DFT-HSE06 predicts that U2Pt2In in P4/mbm (remark: not the ground state) has a magnetic moment per atom of 0.89 Bohr magnetons per atom.

PBEsol+SOC predicts that MnF2 in I4/mmm has a magnetic moment per atom of 0.00 Bohr magnetons per atom.

DFT-r2SCAN gives K<sub>2</sub>MnS<sub>2</sub> in Ibam (+1.5% uniaxial strain parallel to [100]) a magnetic moment per atom of 1.00 Bohr magnetons per atom.

DFT-PBEsol gives monoclinic Ga9Mn3Y in C2/m (using the YMn3Al9 cell parameters) a magnetic moment per atom of 0.04 Bohr magnetons per atom.

DFT-HSE06 predicts that Ba<sub>2</sub>RuCdO<sub>6</sub> in Fm-3m (lattice fixed to that of Ba<sub>2</sub>RuZnO<sub>6</sub>) has a magnetic moment per atom of 0.20 Bohr magnetons per atom.

DFT-r2SCAN predicts that VCuZn2 in P4/mmm (remark: not the ground state) has a magnetic moment per atom of 0.50 Bohr magnetons per atom.

DFT-PBEsol predicts that MnBeSe<sub>2</sub> in P-4m2 (parallel spin configuration) has a magnetic moment per atom of 1.25 Bohr magnetons per atom.

DFT-PBEsol predicts that NbNi5Pd3 in Imm2 (on the lattice of NbPd3Au5) has a magnetic moment per atom of 0.21 Bohr magnetons per atom.

OFR2 gives MnPd2Ga in Fm-3m a magnetic moment per atom of 1.05 Bohr magnetons per atom.

DFT-PBEsol gives CoRhF6 in R-3 a magnetic moment per atom of 0.50 Bohr magnetons per atom.

DFT-r2SCAN gives Ba<sub>2</sub>Al<sub>3</sub>FeO<sub>8</sub> in P3 a magnetic moment per atom of 0.36 Bohr magnetons per atom.

HSEsol predicts that SmSF in P4/nmm has a magnetic moment per atom of 1.67 Bohr magnetons per atom.

DFT-r2SCAN gives RuAu<sub>7</sub> in Fm-3m (lattice fixed to that of RuIr<sub>7</sub>) a magnetic moment per atom of 0.00 Bohr magnetons per atom.

AM05 gives Ba<sub>4</sub>TiRu<sub>3</sub>O<sub>12</sub> in R-3m (at 2.5 GPa) a magnetic moment per atom of 0.12 Bohr magnetons per atom.

mBEEF predicts that Hf<sub>2</sub>MoCo<sub>6</sub>Al<sub>3</sub> in P4/mmm (lattice fixed to that of Ti<sub>2</sub>MoCo<sub>6</sub>Al<sub>3</sub>) (remark: doubtful) has a magnetic moment per atom of 0.44 Bohr magnetons per atom.

vdW-DF-cx predicts that Nb<sub>2</sub>Co<sub>3</sub>NiSi<sub>4</sub> in P-4m2 has a magnetic moment per atom of 0.01 Bohr magnetons per atom.